Simulation summary

formula & symmetry & case & functional & isotropic ¹⁴N hyperfine coupling a [MHz] & axial ¹⁴N hyperfine coupling b (A∥ = a + 2b) [MHz] & quadrupole coupling eQVzz/h of ¹⁴N [MHz] & field-gradient asymmetry η & net spin on the atom (in its Voronoi cell) [electrons] & net s spin on the atom (in its PAW sphere) [electrons] \\
\hline
wurtzite AlN & P6$_3$mc & defect pair of substitutional Ge on the Al site and substitutional S on the N site, charge -1, spin 1/2, about Cs symmetry, nucleus: N with 4 Al at 1.86 to 1.91 Å, 3.16 Å from the atom with the most spin & HSE06 hybrid DFT & 18.9 & 1.52 & -0.28 & 0.44 & 0.042 & 0.006 \\